Simulation summary

DFT-HSE06 gives Rb2NaZnF6 in Fm-3m (remark: doubtful: the average over energy may be far from the value at the Fermi level itself, and can even change the other way) a density of states within about 0.2 eV of the Fermi level of 0.806 states/eV per atom.
r²SCAN+SOC gives NbNiPt in C2/c a density of states within about 0.2 eV of the Fermi level of 0.687 states/eV per atom.